compound, space group, case, functional, remark, result
F₆GeKNa(110) slab, "F4̄3m, #216", thickness t = 11.7 Å, HSE06@PBE, -, theoretical smallest valence-to-conduction band gap at the same k-point 7.583 eV
ordered Ta₁.₅Nb₀.₅TiC₃, "Pm, #6", "neutral Ta vacancy (site 1 of 3), simulation box of 24 atoms", PBE, -, average displacement of first-nearest-neighbor atoms away from the defect site 0.047 Å; maximum displacement of a host atom from its unrelaxed position 0.064 Å
LiMg₂(0001) slab, "P6₃/mmc, #194", thickness t = 15.1 Å, r2SCAN+D3(BJ), doubtful, density of states N(E) averaged over approximately EF ± 0.2 eV 0.462 states/eV per atom
Ba2Zr6BCl17, I4/m, "S substituting for Cl (site 4 of 4), 1 in 17", TPSS, doubtful, theoretical largest Eg near the Fermi energy 0.525 eV
Na₂S(110) slab, "Fm3̄m, #225", thickness t = 15.8 Å, LDA, -, mean nearest-neighbor separation 2.730 Å; film thickness (nucleus to nucleus) 13.45 Å; minimum nearest-neighbour distance 2.692 Å
HfTiO4, P21, "(001) surface, 5.0 Å film", PBE, -, electron affinity (EA) 1.99 eV
AuGaLi₂(110) slab, "F4̄3m, #216", thickness t = 10.9 Å, r2SCAN, -, specific surface energy 0.90 J/m^2
Br₃FNa₄, "Pm3̄m, #221", -, PBE, -, theoretical E_gap 4.18 eV
ordered Ta₀.₅Nb₀.₅Sb, "Imm2, #44", -, r2SCAN, doubtful: it includes the strain energy of another functional's geometry, formation enthalpy -0.10 eV/atom
AuGaZn, "P6̄2m, #189", -, SevenNet-0 (machine-learned potential), -, average volume per atom 17.6 A^3/atom
CoPd, P-6m2, "(11-20) surface, 5.3 Å film", PBE, -, density of states N(E) averaged over approximately EF ± 0.2 eV 1.336 states/eV per atom; spin polarization near EF -80.56 %; largest local magnetic moment (spin contribution) 2.061 Bohr magnetons
YO, Fm-3m, "(001) surface, 9.6 Å film", PBE, -, mean nearest-neighbor separation 2.321 Å; film thickness (nucleus to nucleus) 7.318 Å; minimum nearest-neighbour distance 2.226 Å
ordered Al₁.₅In₀.₅O₃, "Pc, #7", -, PBEsol, -, mean bond length at the In site for 6-fold coordination 2.199 Å; mean bond length at the Al site for 6-fold coordination 1.942 Å
Ge₃LaRh(100) slab, "I4mm, #107", thickness t = 6.6 Å, WC, -, work function φ 3.87 eV
Al₄GeO₈(001) slab, "C2/m, #12", thickness t = 22.7 Å, PBEsol, -, specific surface energy 1.66 J/m^2
ordered WS₁.₅Se₀.₅, "P3̄m1, #164", "neutral W vacancy (next to 3 S and 3 Se), 36-atom supercell, elemental reference states", LDA, doubtful: it includes the strain energy of another functional's geometry, energy of formation 5.50 eV
Cl₈Li₆Zn, "Fm3̄m, #225", "neutral interstitial Cu atom, 30-atom supercell, elemental reference states", RPBE, -, energy of formation 2.73 eV
Ge₂NiPt(100) slab, "Pmn2₁, #31", thickness t = 3.6 Å, r2SCAN, -, density of states N(E) averaged over approximately EF ± 0.4 eV 0.483 states/eV per atom
Ge₄Si₂Ta₃, "C222, #21", -, PET-OMAD-S (machine-learned potential), -, bulk modulus B0 167 GPa
Bi₂MnTe₄, "R3̄m, #166", "neutral Mn vacancy, simulation box of 28 atoms", PBE+D3(BJ), -, average displacement of first-nearest-neighbor atoms away from the defect site 0.005 Å; maximum displacement of a host atom from its unrelaxed position 0.256 Å
c-BN(110) slab, -, thickness t = 6.4 Å, PBE, -, ionization potential (IP) 6.52 eV
IrRu₂, "P3̄m1, #164", -, PBEsol, -, average volume per atom 13.6 A^3/atom
HfN₅NbTi₃, "Imm2, #44", -, PBEsol, -, average volume per atom 10.0 A^3/atom
STeTi, -, "neutral Ti vacancy in a sheet, +3% in-plane biaxial strain, 36-atom supercell", PBEsol, doubtful, electron affinity (EA) 5.25 eV
auricupride (AuCu₃), -, "(111) facet, thickness t = 8.6 Å", LDA, -, specific surface energy 1.92 J/m^2
NaTl-type LiZn(111) slab, "Fd3̄m, #227", thickness t = 7.0 Å, LDA, doubtful, density of states N(E) averaged over approximately EF ± 0.2 eV 0.352 states/eV per atom
TaNbN2, P-6m2, "(11-20) surface, 4.4 Å film", PBEsol, -, density of states N(E) averaged over approximately EF ± 0.2 eV 0.734 states/eV per atom
GaAl2, C2/m, -, PBE, doubtful: it includes the strain energy of another functional's geometry, formation enthalpy 0.03 eV/atom
Si₈Ti₃W, "C2, #5", "Ni at the Si position (next to 2 Si and 4 Ti), 1 of 24 replaced", PBEsol, -, density of states N(E) averaged over approximately EF ± 0.4 eV 0.347 states/eV per atom
ordered Cd₀.₇₅Zn₀.₂₅Te, "P4̄3m, #215", "Se at the Te position, 1 of 16 replaced", HSE06+D3(BJ), -, theoretical largest Eg near the Fermi energy 1.537 eV; theoretical energy separation between the highest filled and lowest empty states 1.537 eV
As₄In₆PSb, "Cm, #8", -, PBE, -, formation enthalpy -0.21 eV/atom
AsFeLi(100) slab, "P4/nmm, #129", thickness t = 7.5 Å, PBEsol, doubtful, density of states N(E) averaged over approximately EF ± 0.2 eV 1.084 states/eV per atom